clean Ge(100)-p(2×2) with buckled dimers, etch step (*Ge)2(*GeBr)GeBr → (*Ge)2GeBr2 + *Ge (Br moving from its neighbour; once the site has reacted with 1 Br2), 1.28 nm² surface cell by rev-vdW-DF2//r2SCAN+rVV10 (remark: not checked against measurements; other bonds change too; the product isn't quite the equation's) → reaction energy 0.24 eV
gaseous SiH3(CH2Ph) by PBE0-D3(BJ) → Si-H distance (centre to ligand) 1.486 Å, Si-C distance (centre to ligand) 1.885 Å, intrinsic atomic orbital charge on the central Si 0.65 e, Bader charge on the central Si 2.71 e